Calculated properties

According to PBEsol, ordered Cd0.75Zn0.25Se (P21, No. 4) (+1.5% uniaxial strain along [001]) has a mean atomic volume of 26.8 Å^3/atom.

At the MACE-MPA-0+D3(BJ) (machine-learned potential) level, AlBiO3 (R-3, No. 148) (+1.2% biaxial strain in the (0001) plane) shows a mean atomic volume of 13.8 Å^3/atom.